AlCl3 adsorbed on InP(100)-(2×2), ending in P dimers with one H each, coverage 0.72 per nm², intact | HSE06-D3//r²SCAN+rVV10 (remark: not checked against measurements) | adsorption energy (against half a free Al2Cl6 molecule): -1.37 eV
BH3 adsorbed on α-quartz SiO2(0001) with 9.7 geminal silanols per nm², coverage 0.70 per nm², intact | RPBE-D3//r²SCAN+rVV10 (remark: the same calculation in r2SCAN+rVV10 missed its lab check) | adsorption energy (against half a free B2H6 molecule): 0.28 eV